Computed values

formula & symmetry & method & remark & net magnetic moment [μB/atom] \\
\hline
CaN3SiTi4 & #63 & r2SCAN meta-GGA & - & 0.00 \\
Zr2TiO6 & P42/mnm & HSE06 hybrid DFT & - & 0.00 \\
La2O & #123 & r2SCAN meta-GGA & - & 0.00 \\
LiPtAl2 & Fm-3m & r2SCAN meta-GGA & - & 0.00 \\
SrSi2-type barium silicide & - & r2SCAN meta-GGA & - & 0.00 \\
Hg11RuS8Te4 & #1 & r²SCAN+rVV10 & - & 0.00 \\
InO6Tl3 & #206 & r2SCAN meta-GGA & - & 0.00 \\
Ni2SbV & #63 & r2SCAN meta-GGA & - & 0.00 \\
Ag16Ge7Mg8PbSe32 & #81 & HSEsol & - & 0.00 \\
Al8Co5Cu3 & #221 & r2SCAN meta-GGA & - & 0.06 \\
NiPr3Te & #11 & r²SCAN+rVV10 & 4f moments left out & 0.00 \\
phase II caesium nitrate & - & r²SCAN+rVV10 & - & 0.00 \\
beta-GeSe2 & P21/c & HSE06+D3 & - & 0.00 \\
silicon ditelluride (SiTe2) & #142 & r²SCAN+rVV10 & - & 0.00 \\
C3Ge2N6 & #167 & HSE06 hybrid DFT & - & 0.00 \\
tricalcium dinitride (Ca3N2) & #12 & r2SCAN meta-GGA & - & 0.00 \\